DFT results

| Compound | Case | Functional | Remark | Co-adsorption energy of both molecules before reaction (negative if bound) [eV] |
|---|---|---|---|---|
| Si2N2O (amorphous, surface groups per nm²: 1.7 NH2, 3.4 OH, 3.4 NH) | etch step (*NH)2(*O)Si(OH) + HF(g) + NH3(g) → (*NH)2(*O)SiF + H2O(g) + NH3(g) (HF replacing OH, with NH3 as the proton's relay), Si site with initial bond lengths Si-O 1.62, 1.66 Å and Si-N 1.70, 1.73 Å, breaking the 1.62 Å bond, 1.18 nm² cell | r2SCAN+rVV10 | not checked against measurements; a proton is already shared or passed in the adsorbed state; one patch of a glass that a learned potential made; one site of one small amorphous model; the surface is metastable, as it has a lower form | -1.86 |